DFT results

LC-ωPBE gives Zn₄SSe₃ (#8) a calculated VBM–CBM gap of 7.27 eV. r2SCAN gives TbCuSb₂ (#129) a calculated VBM–CBM gap of 0.00 eV. HSE06 predicts that HfZrCTe(11-20) surface (#164) (3.5 Å slab) has a calculated VBM–CBM gap of 0.00 eV. HSE06 predicts that NbMo₅(010) surface (#12) (4.5 Å slab) has a calculated VBM–CBM gap of 0.00 eV. r2SCAN-L predicts that Ta₂Ru₃ (#139) has a calculated VBM–CBM gap of 0.00 eV. HSE06 gives CaCo₄In₆ (#121) a calculated VBM–CBM gap of 0.00 eV. r2SCAN+D3(BJ)-ATM gives the (11-20) surface of Cs2Rb2HgBi2 (R-3m) (15.9 Å film) a calculated VBM–CBM gap of 0.59 eV. HSEsol gives Ag₇Al(100) surface (#139) (8.1 Å slab) a calculated VBM–CBM gap of 0.00 eV. WC gives MgSnCoF₆(11-20) surface (#149) (10.6 Å slab) a calculated VBM–CBM gap of 0.59 eV. PBEsol gives Ca₂Ru₄B₂SnSi₃ (#107) a calculated VBM–CBM gap of 0.00 eV. HSE06 gives Nb₆PtGa (#139) a calculated VBM–CBM gap of 0.00 eV. r2SCAN predicts that Ca₂Hf₃O₈(110) surface (#12) (5.5 Å slab) has a calculated VBM–CBM gap of 4.00 eV.